[r2SCAN meta-GGA] monoclinic HfO2 [P21/c], interstitial C, charge +4, C1 symmetry, local vibrational mode: the 4th highest of 4, mostly of atoms other than the defect's C (remark: its lab check passed, but had no case like this; the structure may be metastable in r2SCAN): wave number within the harmonic approximation = 887 cm-1, harmonic LVM frequency (defect carbon as ¹³C instead of ¹²C) = 885 cm-1
[rev-vdW-DF2] EtCp-covered NiSi(111) with Ni/Si termination, 1.16 nm² surface supercell (remark: not checked against measurements; a forced packing, past saturation): mean reaction energy per adsorbate for forming the adlayer from CH4(g) and H2(g), at 5.2 nm⁻² = 6.86 eV
[r2SCAN-D4/SMD//B3LYP-D4] H3O⁺-assisted cleavage of the Y–O bond by HF in water for the Y(OH)F(H2O)-OY(OH)2(H2O) cluster model of Y2O3, 3 extra explicit H2O, [preassociated etchant] = 1 M, via initial coordination of the entering group to the metal (remark: this method missed its lab check; in ωB97M-V/SMD it lies below a neighboring minimum, so is no barrier from that side; includes the metal's uptake of water; the metal may hold too few waters; forms with a further bridge, which can be much lower, were left out): G_rel(TS2) at 25 °C (Y–O bond rupture, isolated reactants = 0) = -178.8 kJ mol⁻¹
[LAK ΔSCF on r2SCAN geometries] amorphous 2:2:1 indium-gallium-zinc oxide, Ga atom (neighbours O at 1.88, 1.89, 1.95, 2.01 and 2.08 Å; nearest metal Zn at 2.80 Å), defect-free, melt-quenched sample 6 (remark: not checked against measurements; a learned potential made the glass): Ga 2p binding energy relative to the average for gallium in the defect-free film = -0.10 eV